Computed values

PBE+D3(BJ) gives TiPtSe4 (P2/m) a formation energy per atom of -0.66 eV per atom.